We ran r2SCAN on an O vacancy with 2 H atoms added near the interface between SiO₂ and the polar faces of GaN (interface 1, GaN (0001) (Ga face)/amorphous SiO₂, d = 2.5 Å into the SiO₂) (remark: one site in one model; the defect moves or rebonds away from this site; not checked against measurements) and found that its binding energy (positive if bound) relative to 2 separate atoms of interstitial H 3.9 Å into the amorphous SiO2 (Fermi level at mid-gap of GaN) is -1.26 eV.